Task: estimate the HSE06 result for a (110)-oriented surface of SrAsH (space group P2$_{1}$/m) (12.6 Å slab).
Answer: ionization energy 4.0 eV